DFT results

compound  symmetry  theory  result
C₂₈H₁₆Br₄N₄  P1̄, #2  r²SCAN+rVV10  Bader partial charge averaged over C sites 0.13 e; Bader partial charge averaged over H sites 0.07 e; Bader partial charge averaged over N sites -1.26 e; Bader partial charge averaged over Br sites 0.04 e
Mg(ClO₃)₂·2H₂O  P2₁/c, #14  r²SCAN+rVV10 shifted to the HSE06 gap  RI (long-wavelength limit) 1.61; high-frequency dielectric constant 2.60; refractive index at 589 nm 1.63; Δn(λ → ∞) 0.148; birefringence Δn at 589 nm 0.155; V-number 61
Co(O₂)F₂  P2/c, #13  r²SCAN+U+rVV10  bandgap pressure coefficient α_P -36.4 meV/GPa; calculated dE_g/d ln V 0.71 eV; calculated dE_g^dir/d ln V 0.63 eV; volume scaling exponent of the magnetic moment 0.01; bulk modulus 19.5 GPa
C₁₃H₅F₅O₂  P2₁, #4  r²SCAN+rVV10  nearest-neighbour bond length d(C–H) 1.08 Å; nearest-neighbour bond length d(C–O) 1.23 Å; nearest-neighbour bond length d(C–F) 1.33 Å; shortest C–C bond length 1.35 Å
Sr₂MnTaO₆  C2/m, #12  r²SCAN+U  magnetic moment per atom 0.0 Bohr magnetons per atom
Pb₃Zr₂TiO₉  Cm, #8  r2SCAN meta-GGA  V_zz(Ti) 5.43 ×10²¹ V/m²; Ti quadrupolar asymmetry parameter η_Q 0.96; magnitude of e²qQ/h at the Ti site 32.4 MHz; highest-frequency Ti NQR line 6.26 MHz
CrTi₂Te₄  C2/m, #12  r2SCAN meta-GGA  bulk modulus B 52 GPa
TaW₂MoB₄  Pmm2, #25  r2SCAN meta-GGA  real relative permittivity (n² − k²) at 633 nm -3.9; imaginary dielectric function ε_2(633 nm) 17
NiIn₂PuO₈  C2/m, #12  r²SCAN+U shifted to the HSE06 gap  RI (long-wavelength limit) 2.43; high-frequency dielectric constant 5.91; refractive index at 589 nm 2.82; Δn(λ → ∞) 0.433; birefringence Δn at 589 nm 0.931; photon energy hν at the 1 per micron onset of direct absorption 2.20 eV
MgIrIn  Pmmm, #47  r2SCAN meta-GGA  hyperbolic spectral bandwidth Δ(ħω) 0.00 eV; average imaginary part of the interband relative permittivity (800–2500 nm) 1.9
Mg5RhAg4  P4/mmm  r2SCAN meta-GGA  hyperbolic spectral bandwidth Δ(ħω) 0.00 eV; average imaginary part of the interband relative permittivity (800–2500 nm) 32
Pd₂Pt₅Al  I4/mmm, #139  r2SCAN meta-GGA  nearest-neighbour bond length d(Pt–Al) 2.71 Å; shortest Pt–Pt bond length 2.71 Å; nearest-neighbour bond length d(Pd–Pt) 2.77 Å
LaZn₂Si₂  I4/mmm, #139  r2SCAN meta-GGA  shortest Si–Si bond length 2.43 Å; nearest-neighbour bond length d(Zn–Si) 2.54 Å; nearest-neighbour bond length d(La–Si) 3.21 Å
Am₂Sn₂O₇  Fd3̄m, #227  r2SCAN meta-GGA  electron DOS effective mass 3.0 m_0; effective DOS N_c (T = 300 K) 1.3e+20 cm⁻³; CB1–CB2 separation within the CBM spin channel 0.12 eV; ΔE from CBM to opposite-spin CBM 0.84 eV; hole eff. mass 7.0 m_0; m*_DOS,h 14 m_0
InSI  P21/c  r²SCAN+rVV10 shifted to the HSE06 gap  photon energy hν at the 1 per micron onset of direct absorption 2.94 eV; calculated absorption onset relative to the band gap 0.03 eV; photon energy hν at the 10 per micron onset of direct absorption 3.45 eV; α at 589 nm (direct transitions only) 0.00 per μm; ideal solar conversion efficiency of a 0.5 micron thick PV cell without phonon-assisted absorption 5.3 %
MnGaCr₄S₈  F4̄3m, #216  r²SCAN + spin-orbit coupling  Mn orbital moment for magnetization along the a axis 0.004 μB; Cr orbital moment for magnetization along the a axis -0.019 μB